r2SCAN meta-GGA gives AgAu<sub>5</sub>Ca<sub>2</sub>Pd<sub>2</sub> (P4/mbm, No. 127) a states at the Fermi level per eV per atom of its element (Ca 3d) of 0.18, a states at the Fermi level per eV per atom of its element (Pd 4d) of 0.12, a states at the Fermi level per eV per atom of its element (Ag 4d) of 0.033 and a states at the Fermi level per eV per atom of its element (Au 5d) of 0.059.

r2SCAN meta-GGA predicts that AgLaSrZn (F-43m, No. 216) has a states at the Fermi level per eV per atom of its element (Sr 4d) of 0.60, a states at the Fermi level per eV per atom of its element (La 5d) of 1.25, a states at the Fermi level per eV per atom of its element (La 4f) of 0.14, a states at the Fermi level per eV per atom of its element (Ag 4d) of 0.059 and a states at the Fermi level per eV per atom of its element (Zn 3d) of 0.007.

r2SCAN meta-GGA predicts that S<sub>8</sub>SbTa<sub>3</sub> (P6<sub>3</sub>mc, No. 186) has a states at the Fermi level per eV per atom of its element (Ta 5d) of 0.79, a states at the Fermi level per eV per atom of its element (Sb 5s) of 0.021, a states at the Fermi level per eV per atom of its element (Sb 5p) of 0.13 and a states at the Fermi level per eV per atom of its element (S 3p) of 0.12.

r2SCAN meta-GGA predicts that xifengite (Fe<sub>5</sub>Si<sub>3</sub>) has a states at the Fermi level per eV per atom of its element (Fe 3d) of 0.76 and a states at the Fermi level per eV per atom of its element (Si 3p) of 0.12.

r2SCAN meta-GGA predicts that SrY2Ir2 (I4/mmm) has a states at the Fermi level per eV per atom of its element (Sr 4d) of 0.13, a states at the Fermi level per eV per atom of its element (Y 4d) of 0.39 and a states at the Fermi level per eV per atom of its element (Ir 5d) of 0.14.

r2SCAN meta-GGA gives Cu<sub>2</sub>La<sub>3</sub>P<sub>4</sub>Zn<sub>2</sub> (P-3m1, No. 164) a states at the Fermi level per eV per atom of its element (La 5d) of 1.72, a states at the Fermi level per eV per atom of its element (La 4f) of 0.12, a states at the Fermi level per eV per atom of its element (Cu 3d) of 0.14, a states at the Fermi level per eV per atom of its element (Zn 3d) of 0.015 and a states at the Fermi level per eV per atom of its element (P 3p) of 0.13.

r2SCAN meta-GGA gives ZrCoIrSn (F-43m) a states at the Fermi level per eV per atom of its element (Zr 4d) of 0.051, a states at the Fermi level per eV per atom of its element (Co 3d) of 0.014, a states at the Fermi level per eV per atom of its element (Ir 5d) of 0.044, a states at the Fermi level per eV per atom of its element (Sn 5s) of 0.001 and a states at the Fermi level per eV per atom of its element (Sn 5p) of 0.013.

r2SCAN meta-GGA predicts that As<sub>2</sub>CaCoFe (I-4m2, No. 119) has a states at the Fermi level per eV per atom of its element (Ca 3d) of 0.24, a states at the Fermi level per eV per atom of its element (Fe 3d) of 0.77, a states at the Fermi level per eV per atom of its element (Co 3d) of 0.74, a states at the Fermi level per eV per atom of its element (As 4s) of 0.020 and a states at the Fermi level per eV per atom of its element (As 4p) of 0.22.

r2SCAN meta-GGA gives Ag<sub>3</sub>Ga<sub>2</sub>Zn<sub>8</sub> (R-3m, No. 166) a states at the Fermi level per eV per atom of its element (Ag 4d) of 0.042, a states at the Fermi level per eV per atom of its element (Zn 3d) of 0.008, a states at the Fermi level per eV per atom of its element (Ga 4s) of 0.096 and a states at the Fermi level per eV per atom of its element (Ga 4p) of 0.51.

r2SCAN meta-GGA predicts that C<sub>4</sub>SiV<sub>16</sub> (C2/m, No. 12) has a states at the Fermi level per eV per atom of its element (V 3d) of 0.79, a states at the Fermi level per eV per atom of its element (Si 3p) of 0.098 and a states at the Fermi level per eV per atom of its element (C 2p) of 0.077.

r2SCAN meta-GGA gives Hf<sub>3</sub>Ni<sub>2</sub>PtZn<sub>3</sub> (P-62m, No. 189) a states at the Fermi level per eV per atom of its element (Hf 5d) of 0.84, a states at the Fermi level per eV per atom of its element (Ni 3d) of 0.36, a states at the Fermi level per eV per atom of its element (Pt 5d) of 0.18 and a states at the Fermi level per eV per atom of its element (Zn 3d) of 0.012.

r2SCAN meta-GGA gives MgPd3B (Cm) a states at the Fermi level per eV per atom of its element (Pd 4d) of 0.13 and a states at the Fermi level per eV per atom of its element (B 2p) of 0.25.

r2SCAN meta-GGA gives GaTa<sub>6</sub>W<sub>5</sub> (Immm, No. 71) a states at the Fermi level per eV per atom of its element (Ta 5d) of 0.49, a states at the Fermi level per eV per atom of its element (W 5d) of 0.55, a states at the Fermi level per eV per atom of its element (Ga 4s) of 0.049 and a states at the Fermi level per eV per atom of its element (Ga 4p) of 0.27.

r2SCAN meta-GGA gives N<sub>4</sub>Ti<sub>3</sub>V (Cmmm, No. 65) a states at the Fermi level per eV per atom of its element (Ti 3d) of 0.52, a states at the Fermi level per eV per atom of its element (V 3d) of 0.55 and a states at the Fermi level per eV per atom of its element (N 2p) of 0.099.

r2SCAN meta-GGA predicts that Fe<sub>4</sub>NbSi<sub>2</sub> (P4<sub>2</sub>/mnm, No. 136) has a states at the Fermi level per eV per atom of its element (Nb 4d) of 1.05, a states at the Fermi level per eV per atom of its element (Fe 3d) of 0.81 and a states at the Fermi level per eV per atom of its element (Si 3p) of 0.20.

r2SCAN meta-GGA gives Ca<sub>3</sub>Mg (P4/mmm, No. 123) a states at the Fermi level per eV per atom of its element (Ca 3d) of 0.87.

r2SCAN meta-GGA predicts that Ni7GeP2 (I4/mmm) has a states at the Fermi level per eV per atom of its element (Ni 3d) of 0.57, a states at the Fermi level per eV per atom of its element (Ge 4s) of 0.049, a states at the Fermi level per eV per atom of its element (Ge 4p) of 0.28 and a states at the Fermi level per eV per atom of its element (P 3p) of 0.33.

r2SCAN meta-GGA predicts that MoNi<sub>6</sub>Rh (Fmmm, No. 69) has a states at the Fermi level per eV per atom of its element (Mo 4d) of 0.49, a states at the Fermi level per eV per atom of its element (Ni 3d) of 0.88 and a states at the Fermi level per eV per atom of its element (Rh 4d) of 0.99.

r2SCAN meta-GGA gives Al<sub>3</sub>Cu<sub>2</sub>Fe (P4/mmm, No. 123) a states at the Fermi level per eV per atom of its element (Fe 3d) of 0.34, a states at the Fermi level per eV per atom of its element (Cu 3d) of 0.042 and a states at the Fermi level per eV per atom of its element (Al 3p) of 0.13.

r2SCAN meta-GGA predicts that Ce<sub>2</sub>O<sub>2</sub>Sn (I4/mmm, No. 139) has a states at the Fermi level per eV per atom of its element (Ce 5d) of 0.11, a states at the Fermi level per eV per atom of its element (Ce 4f) of 0.78, a states at the Fermi level per eV per atom of its element (Sn 5s) of 0.039, a states at the Fermi level per eV per atom of its element (Sn 5p) of 0.38 and a states at the Fermi level per eV per atom of its element (O 2p) of 0.032.

r2SCAN meta-GGA gives YSc3Rh (Pmmn) a states at the Fermi level per eV per atom of its element (Y 4d) of 0.99, a states at the Fermi level per eV per atom of its element (Sc 3d) of 0.91 and a states at the Fermi level per eV per atom of its element (Rh 4d) of 0.26.

r2SCAN meta-GGA gives AlGa<sub>3</sub>Zn (P-1, No. 2) a states at the Fermi level per eV per atom of its element (Zn 3d) of 0.012, a states at the Fermi level per eV per atom of its element (Ga 4s) of 0.097, a states at the Fermi level per eV per atom of its element (Ga 4p) of 0.26 and a states at the Fermi level per eV per atom of its element (Al 3p) of 0.19.

r2SCAN meta-GGA gives Fe<sub>2</sub>NiSe<sub>4</sub> (Cm, No. 8) a states at the Fermi level per eV per atom of its element (Ni 3d) of 0.20, a states at the Fermi level per eV per atom of its element (Fe 3d) of 0.86 and a states at the Fermi level per eV per atom of its element (Se 4p) of 0.27.

r2SCAN meta-GGA predicts that VWMo14 (Cmmm) has a states at the Fermi level per eV per atom of its element (V 3d) of 0.59, a states at the Fermi level per eV per atom of its element (W 5d) of 0.31 and a states at the Fermi level per eV per atom of its element (Mo 4d) of 0.43.

r2SCAN meta-GGA gives AlNi<sub>2</sub>Pd<sub>5</sub> (Pbam, No. 55) a states at the Fermi level per eV per atom of its element (Ni 3d) of 1.13, a states at the Fermi level per eV per atom of its element (Pd 4d) of 0.28 and a states at the Fermi level per eV per atom of its element (Al 3p) of 0.21.

r2SCAN meta-GGA predicts that Y2Cr4Al3C3 (C2/c) has a states at the Fermi level per eV per atom of its element (Y 4d) of 0.29, a states at the Fermi level per eV per atom of its element (Cr 3d) of 0.73, a states at the Fermi level per eV per atom of its element (Al 3p) of 0.18 and a states at the Fermi level per eV per atom of its element (C 2p) of 0.16.

r2SCAN meta-GGA gives Pt7AuBi2Sb2 (I4/mmm) a states at the Fermi level per eV per atom of its element (Pt 5d) of 0.43, a states at the Fermi level per eV per atom of its element (Au 5d) of 0.35, a states at the Fermi level per eV per atom of its element (Bi 6s) of 0.051, a states at the Fermi level per eV per atom of its element (Bi 6p) of 0.44, a states at the Fermi level per eV per atom of its element (Sb 5s) of 0.038 and a states at the Fermi level per eV per atom of its element (Sb 5p) of 0.50.

r2SCAN meta-GGA predicts that Pd<sub>7</sub>Si<sub>4</sub>Y<sub>3</sub> (C2/m, No. 12) has a states at the Fermi level per eV per atom of its element (Y 4d) of 0.53, a states at the Fermi level per eV per atom of its element (Pd 4d) of 0.24 and a states at the Fermi level per eV per atom of its element (Si 3p) of 0.48.

r2SCAN meta-GGA predicts that Ni<sub>3</sub>SiW<sub>2</sub> Laves phase has a states at the Fermi level per eV per atom of its element (W 5d) of 0.79, a states at the Fermi level per eV per atom of its element (Ni 3d) of 0.63 and a states at the Fermi level per eV per atom of its element (Si 3p) of 0.13.

r2SCAN meta-GGA predicts that AlFeNiSc (F-43m, No. 216) has a states at the Fermi level per eV per atom of its element (Sc 3d) of 0.38, a states at the Fermi level per eV per atom of its element (Fe 3d) of 0.93, a states at the Fermi level per eV per atom of its element (Ni 3d) of 0.34 and a states at the Fermi level per eV per atom of its element (Al 3p) of 0.28.

r2SCAN meta-GGA predicts that Au<sub>2</sub>Ba<sub>3</sub>Zn (P4/mmm, No. 123) has a states at the Fermi level per eV per atom of its element (Ba 5d) of 1.10, a states at the Fermi level per eV per atom of its element (Au 5d) of 0.062 and a states at the Fermi level per eV per atom of its element (Zn 3d) of 0.007.

r2SCAN meta-GGA gives In<sub>5</sub>NbTi<sub>4</sub> (P4/mmm, No. 123) a states at the Fermi level per eV per atom of its element (Ti 3d) of 0.97, a states at the Fermi level per eV per atom of its element (Nb 4d) of 0.50, a states at the Fermi level per eV per atom of its element (In 5s) of 0.007 and a states at the Fermi level per eV per atom of its element (In 5p) of 0.11.